DFT results

Task: estimate the r²SCAN+rVV10 result for the reaction [C8H20NSi]* + HfCl4 → Cl* + [C8H20NSi]HfCl3* at a full inhibitor layer of (tert-butyl)(dimethylamino)dimethylsilane (bound by SiMe2(tBu)(NMe2) → SiC8H20N* + ½ H2; 2.0 per nm²) on clean (110) surface of tungsten (1.48 nm² cell) (remark: an unconfirmed saddle).
Answer: transition-state Hf–N distance (reacting atoms) 2.18 angstrom, transition-state Hf–Cl distance (reacting atoms) 3.67 angstrom and transition-state Cl–W distance (reacting atoms) 2.48 angstrom